DFT results

[DFT-PBEsol] AgBC4N4 in P-43m, Hf substituting for Ag, 1 in 4: net spin magnetic moment per cell = 1 μB, largest atomic spin magnetic moment = 0.183 μB
[HSEsol] hexagonal Ga1 La3 Mn1 S7 in P6_3 (remark: not the ground state): theoretical maximum gap around the Fermi energy = 2.609 eV, theoretical occupied-unoccupied gap = 2.609 eV, largest atomic spin magnetic moment = 4.482 μB
[r²SCAN+rVV10] tetragonal Fe1 Ni9 Zr2 in P4/mmm, neutral vacant Ni site (VNi) (site 1 of 4), 48-atom supercell, referenced to the pure elements (remark: doubtful: it includes the strain energy of another functional's geometry): formation energy E_f = 2.08 eV
[PBEsol+DMFT] rhombohedral Co2 Fe2 Mn3 in R-3m: long-time d-shell moment in the paramagnet (maximum over sites) = 0.675 μB, maximum instantaneous local moment of a d shell = 2.146 μB, quasi-particle mass in units of the bare band mass = 1.774